Simulation summary

compound & symmetry & functional & result \\
\hline
strontium magnesium iridium oxide (Sr$_3$MgIrO$_6$) & R-3c & DFT-r2SCAN & quadrupole coupling size (Mg) 7.44 MHz; highest NQR line (Mg) 2.21 MHz; field gradient Vzz (O) 8.48 ×10²¹ V/m²; field gradient's asymmetry (O) 0.19; quadrupole coupling size (O) 5.25 MHz; highest NQR line (O) 1.56 MHz \\
magnesium scandium tantalum nitride (MgSc$_2$Ta$_3$N$_6$) & C2/m & DFT-r2SCAN & quadrupole coupling size (Sc) 2.86 MHz; highest NQR line (Sc) 0.606 MHz \\
C$_8$H$_8$BrNO$_4$S & P-1 & r2SCAN+rVV10 & quadrupole coupling size (S) 6.58 MHz; highest NQR line (S) 3.30 MHz; field gradient Vzz (Br) 73.8 ×10²¹ V/m²; field gradient's asymmetry (Br) 0.11; quadrupole coupling size (Br) 551 MHz; highest NQR line (Br) 276 MHz \\
intermetallic ScPd$_2$Cu$_2$ & C2/m & DFT-r2SCAN & quadrupole coupling size (Pd) 92.8 MHz; highest NQR line (Pd) 26.7 MHz; field gradient Vzz (Cu) 1.16 ×10²¹ V/m²; field gradient's asymmetry (Cu) 0.68; quadrupole coupling size (Cu) 6.18 MHz; highest NQR line (Cu) 3.32 MHz \\
CsBSe$_3$ & P2$_1$/c & r2SCAN+rVV10 & quadrupole coupling size (B) 0.316 MHz; highest NQR line (B) 0.158 MHz \\
RbInP$_2$Se$_7$ & C2 & r2SCAN+rVV10 & quadrupole coupling size (In) 46.3 MHz; highest NQR line (In) 7.63 MHz; field gradient Vzz (P) 2.69 ×10²¹ V/m²; field gradient's asymmetry (P) 0.16 \\
BaZn2 & Imma & DFT-r2SCAN & quadrupole coupling size (Zn) 7.02 MHz; highest NQR line (Zn) 1.97 MHz \\
rubidium gallium hydride (RbGaH$_2$) & Pnma & DFT-r2SCAN & quadrupole coupling size (Ga) 23.1 MHz; highest NQR line (Ga) 12.1 MHz \\
C$_{10}$H$_8$I$_2$N$_2$O$_2$Pb & C2/c & r2SCAN+rVV10 & quadrupole coupling size (I) 265 MHz; highest NQR line (I) 73.1 MHz \\
BaSrMgTaO$_6$ & F-43m & DFT-r2SCAN & quadrupole coupling size (O) 1.54 MHz; highest NQR line (O) 0.422 MHz \\
ordered Rb$_{0.5}$Li$_{0.5}$SbCl$_4$ & P-1 & r2SCAN+rVV10 & quadrupole coupling size (Li) 0.129 MHz; highest NQR line (Li) 0.071 MHz; field gradient Vzz (Sb) -16.9 ×10²¹ V/m²; field gradient's asymmetry (Sb) 0.56; quadrupole coupling size (Sb) 222 MHz; highest NQR line (Sb) 63.3 MHz \\
CuInTeO$_6$ & P4$_2$nm & DFT-r2SCAN & quadrupole coupling size (In) 99.1 MHz; highest NQR line (In) 16.3 MHz; field gradient Vzz (Te) -2.74 ×10²¹ V/m²; field gradient's asymmetry (Te) 0.20 \\
KMn$_2$O(HPO$_4$)(PO$_4$) & P2$_1$/m & r2SCAN+U & quadrupole coupling size (H) 0.262 MHz; highest NQR line (H) 0.201 MHz \\
B19′ ZrCu martensite & - & DFT-r2SCAN & quadrupole coupling size (Cu) 26.7 MHz; highest NQR line (Cu) 13.4 MHz \\
intermetallic Sc$_4$MgPdCu$_2$ & R-3m & DFT-r2SCAN & quadrupole coupling size (Pd) 47.3 MHz; highest NQR line (Pd) 14.2 MHz; field gradient Vzz (Cu) 0.79 ×10²¹ V/m²; field gradient's asymmetry (Cu) 0.00; quadrupole coupling size (Cu) 4.22 MHz; highest NQR line (Cu) 2.11 MHz \\
Cu$_2$CdSiSe$_2$S$_2$ & C2 & DFT-r2SCAN & quadrupole coupling size (S) 15.7 MHz; highest NQR line (S) 7.94 MHz \\
VMnCo4Si2 & R-3m & DFT-r2SCAN & quadrupole coupling size (Mn) 5.22 MHz; highest NQR line (Mn) 1.57 MHz; field gradient Vzz (Si) 0.13 ×10²¹ V/m²; field gradient's asymmetry (Si) 0.00 \\
ordered Rb$_{0.5}$K$_{0.5}$Cl & R-3m & r2SCAN+rVV10 & quadrupole coupling size (K) 0.591 MHz; highest NQR line (K) 0.296 MHz; field gradient Vzz (Cl) -0.019 ×10²¹ V/m²; field gradient's asymmetry (Cl) 0.00; quadrupole coupling size (Cl) 0.038 MHz; highest NQR line (Cl) 0.019 MHz \\
SrAu2Ge2 & I4/mmm & DFT-r2SCAN & quadrupole coupling size (Ge) 17.4 MHz; highest NQR line (Ge) 2.90 MHz \\
intermetallic Sc$_2$Au$_2$Zn & P4/mbm & DFT-r2SCAN & quadrupole coupling size (Zn) 17.8 MHz; highest NQR line (Zn) 5.35 MHz \\
intermetallic Nb$_2$Ni$_2$Pt & P4/mbm & DFT-r2SCAN & quadrupole coupling size (Ni) 19.7 MHz; highest NQR line (Ni) 9.91 MHz \\
BaMgAu2Ga & I-4m2 & DFT-r2SCAN & quadrupole coupling size (Mg) 1.76 MHz; highest NQR line (Mg) 0.527 MHz; field gradient Vzz (Ga) -2.04 ×10²¹ V/m²; field gradient's asymmetry (Ga) 0.00; quadrupole coupling size (Ga) 8.43 MHz; highest NQR line (Ga) 4.21 MHz \\
magnesium iridium boride (MgIr$_4$B$_4$) & P4$_2$/n & DFT-r2SCAN & quadrupole coupling size (B) 1.59 MHz; highest NQR line (B) 0.828 MHz \\
titanium copper phosphide (TiCu$_2$P$_2$) & P-3m1 & DFT-r2SCAN & quadrupole coupling size (Cu) 2.14 MHz; highest NQR line (Cu) 1.07 MHz; field gradient Vzz (P) 1.08 ×10²¹ V/m²; field gradient's asymmetry (P) 0.00 \\